Simulation summary

tetragonal ZnSnP₂ (zinc tin phosphide) (space group P4̄m2); DFT (PBE) (remark: without LO-TO splitting); maximum zone-center phonon frequency (no LO-TO splitting) 318 cm^-1
trigonal CdMnS₂ (cadmium manganese sulfide) (space group P3m1); DFT (PBEsol) (remark: not the ground state); total magnetic moment per atom 1.25 μB/atom
GeSi2 (space group P-3m1), +2% biaxial strain in the (0001) plane, other dimensions held; Tersoff (force field) (remark: without LO-TO splitting); maximum zone-center phonon frequency (no LO-TO splitting) 500 cm^-1
CdMgCl₄ (cadmium magnesium chloride), two-dimensional (2D) nanosheet, under an in-plane biaxial strain of +3.2%; DFT (PBE); E_strained − E_unstrained 8.941 meV per atom; average in-plane stress σ_2D (+ tensile, − compressive) 1.230 N/m
Si (space group Ia-3); PET-OMat-S (machine-learned potential); total energy per atom referenced to the hexagonal diamond (lonsdaleite) phase 148.8 meV per atom
monoclinic GeSi₃O₈ (space group C2); rigid-ion Morse (force field); minimum optical phonon frequency ω_min at the Γ point (imaginary modes negative) 87.76 cm^-1
InGa3Se4 (space group Cm), -0.8% biaxial strain in the (100) plane; r2SCAN+D3(BJ); d_max from Ga to its first coordination shell 2.575 Å; out-of-plane strain normal to (100) 0.541 %
PbSe, sheet, -0.5% uniaxial strain in its plane, at right angles to a shortest lattice vector; DFT (PBEsol) (remark: doubtful); harmonic mean of the directional hole effective masses 0.114 m_e
GeSb₂Se₄, two-dimensional (2D) nanosheet; DFT (r2SCAN) (remark: doubtful); ionization potential 4.96 eV
monoclinic In₂GaAl₃As₆ (indium gallium aluminum arsenide) (space group Cm); DFT (PBE); formation energy per atom -0.37 eV atom⁻¹
tetragonal Sr₂ZrTiO₆ (strontium zirconium titanium oxide) (space group P4mm); DFT (PBEsol); formation energy per atom -3.28 eV atom⁻¹
cubic Cu (space group Fm3̄m); DFT (PBEsol); elastic constant C44 91.71 GPa [measured: C44 75 GPa (from elastic measurements)]
orthorhombic Ge₂SiN₄ (space group Imma), starting from Imma polymorph 1; DFT (PBEsol); volume 9.4 Å³ per atom
tetragonal AuTlTe₂ (gold thallium telluride) (space group I4̄m2); r2SCAN+rVV10 (remark: doubtful: it includes the strain energy of another functional's geometry); formation energy per atom -0.02 eV atom⁻¹
ZrP (space group Fm-3m), at 7.5 GPa; PET-OMAD-S (machine-learned potential) (remark: without LO-TO splitting); maximum zone-center phonon frequency (no LO-TO splitting) 364 cm^-1
orthorhombic Rb₃PtVO₄ (rubidium platinum vanadium oxide) (space group Cmcm); DFT (r2SCAN); total magnetic moment per atom 0.00 μB/atom